Calculated properties

Compound, System, Theory, Remark, "Binding energy of occupied level 1 counted down from the HOMO, degenerate levels counted once [eV]", "Binding energy of occupied level 2 counted down from the HOMO, degenerate levels counted once [eV]", "Binding energy of occupied level 3 counted down from the HOMO, degenerate levels counted once [eV]", "Binding energy of occupied level 4 counted down from the HOMO, degenerate levels counted once [eV]", "Binding energy of occupied level 5 counted down from the HOMO, degenerate levels counted once [eV]", "Binding energy of occupied level 6 counted down from the HOMO, degenerate levels counted once [eV]"
gaseous SiCl2I, name: dichloroiodosilyl radical, G0W0@ωB97X-D3(BJ)//ωB97X-D3(BJ), not checked against measurements, 9.0, 10.4, 10.7, 12.0, 12.2, 12.4